Compound & Space group & Case & Functional & Result \\
\hline
rhombohedral C60 polymer (carbon) & - & - & perturbation theory (r2SCAN) & ion-clamped dielectric constant passed to AMSET 5.9 \\
BeCdSn$_2$P$_4$ & I-4 & - & r2SCAN+rVV10 & a-axis lattice thermal conductivity at 300 K (r2SCAN, phonon BTE) 19.30 W/mK; b-axis lattice thermal conductivity at 300 K from the Boltzmann transport equation with r2SCAN 19.30 W/mK; c-axis κ$_{lat}$ at 300 K from first-principles Boltzmann transport (r²SCAN) 17.52 W/mK; MFP below which phonons contribute 50% of κ$_{lat}$ at 300 K (r²SCAN, BTE) 423.7 nm; κ$_L$ (avg., isotopically pure, 300 K, r2SCAN-BTE) 20.02 W/mK; τ$_{4ph}$⁻¹/τ$_{tot}$⁻¹ for heat-carrying modes (r2SCAN-BTE, T = 300 K) 8.1 % \\
MgCoTi(PO₄)₃ & R3c, #161 & - & r2SCAN+U & largest local moment 3.05 Bohr magnetons; volume magnetization μ$_{0M}$ 0.00 T; E(lowest non-FM order) − E(FM) -27 meV per magnetic atom \\
CdPt$_3$O$_6$ & Cmmm & - & Boltzmann equation in r2SCAN & relative coherence contribution to the lattice thermal conductivity at 300 K (BTE, r2SCAN) 0.44 %; ratio of maximum to minimum directional lattice thermal conductivity at 300 K from the Boltzmann transport equation with the r2SCAN functional 1.57; lattice contribution to the thermal conductivity along the least conducting axis at 300 K, calculated by solving the BTE with the r²SCAN functional 33.21 W/mK; average phonon linewidth-to-frequency ratio at 300 K from the Boltzmann transport equation with r2SCAN 0.47 %; average lattice thermal conductivity at 300 K (r2SCAN) 41.7 W/mK \\
CuBeGaSe$_3$ & Cc & - & r2SCAN & K$_0$ 72 GPa \\
Cu$_6$TaNbTe$_8$ & P-4m2 & - & MPB, on r2SCAN with the gap of HSE06 & shortest wavelength with anomalous dispersion in a waveguide 858 nm \\
CsNd$_3$Se$_4$ & P6$_3$/mmc & - & r2SCAN+rVV10, for the best-conducting or the mean polarisation & energy of the lowest-lying plasmon mode for the most conducting or the mean polarization 1.77 eV \\
half-Heusler HfPdSn & F-43m & - & r2SCAN & a-axis lattice thermal conductivity at 300 K (r2SCAN, phonon BTE) 15.42 W/mK; b-axis lattice thermal conductivity at 300 K from the Boltzmann transport equation with r2SCAN 15.42 W/mK; c-axis κ$_{lat}$ at 300 K from first-principles Boltzmann transport (r²SCAN) 15.42 W/mK; MFP below which phonons contribute 50% of κ$_{lat}$ at 300 K (r²SCAN, BTE) 61.1 nm; κ$_L$ (avg., isotopically pure, 300 K, r2SCAN-BTE) 16.09 W/mK; τ$_{4ph}$⁻¹/τ$_{tot}$⁻¹ for heat-carrying modes (r2SCAN-BTE, T = 300 K) 4.4 % \\
MgCd$_2$ZnS$_4$ & I-4 & - & r2SCAN+rVV10 & total magnetic moment per atom 0.0 Bohr magnetons per atom \\
NaYMgWO6 & P21 & - & r2SCAN & formation enthalpy -2.9 eV/atom \\
(010)-oriented AgMgGaSe$_3$ surface & Cc & - & r2SCAN+rVV10 & ionization potential (IP) 5.8 eV \\
Zr$_6$BI$_{12}$ & R-3 & - & r2SCAN+rVV10 & formation enthalpy -1.1 eV/atom \\
(21-30)-oriented CaYCuAs$_2$ surface & P6$_3$mc & - & r2SCAN & surface energy 1.1 J m⁻² \\
MgHgCd$_2$Te$_4$ & I-42m & - & strained cells' levels (r2SCAN, without spin-orbit coupling) & CBM deformation potential E$_{def}$ 4.8 eV \\
Tl$_3$GaF$_6$ & Fm-3m & - & r2SCAN+rVV10 & formation enthalpy -2.3 eV/atom \\
Nb5CuSn3 & P63/mcm & - & r2SCAN & shear elastic modulus 91 GPa; Young's modulus (Y) 231 GPa \\
Y$_3$PdO & Cmcm & - & r2SCAN & formation enthalpy -1.6 eV/atom \\
LiTiSi$_2$O$_6$ pyroxene & - & - & r2SCAN & formation enthalpy -3.0 eV/atom \\
(001)-oriented Nb$_2$Cr$_2$C$_3$ surface & C2/m & - & r2SCAN & work function Φ 4.2 eV \\
ordered Hg$_{0.25}$Zn$_{0.75}$Te & I-42m & - & r2SCAN, of the electrons alone, at long wavelengths & refractive index anisotropy (Δn) 0.033; optical refractive index 2.979 \\
silver metasilicate & P2$_1$2$_1$2$_1$ & - & G0W0 with spin-orbit coupling & calculated band-gap energy 2.3 eV \\
LaRhTeO$_6$ & P312 & temperature: 300 & Boltzmann equation in r2SCAN+rVV10 & isotropically averaged lattice contribution to the thermal conductivity at 300 K (vdW-corrected r2SCAN) 8.5 W/mK; lattice contribution to the thermal conductivity along the least conducting axis at 300 K, calculated by solving the BTE with the r²SCAN functional 7.01 W/mK; ratio of maximum to minimum directional lattice thermal conductivity at 300 K from the Boltzmann transport equation with the r2SCAN functional 1.32; average phonon linewidth-to-frequency ratio at 300 K from the Boltzmann transport equation with r2SCAN 0.90 %; relative coherence contribution to the lattice thermal conductivity at 300 K (BTE, r2SCAN) 2.00 % \\
wolframite indium tantalate & P2/c & - & TASK & calculated direct–fundamental bandgap difference (TASK) 0.19 eV \\
ZnTe & F-43m & - & AMSET without the carriers' screening of phonons (r2SCAN's bands fitted to HSE06's, with spin-orbit coupling) & Fröhlich scattering fraction for holes in the impurity-free crystal at 900 K 93 %; AMSET p-type PF_best/PF_worst at 900 K and the optimal doping for the best axis 1.0; p-type PF_max (AMSET, best axis, 900 K) 20.4 μW/(cm K²); hole conductivity σ$_p$ from AMSET (10¹⁹ holes/cm³, 900 K) 38 S/cm; AMSET-calculated mobility at 900 K for a hole concentration of 10¹⁹ cm⁻³ 23 cm2/V·s \\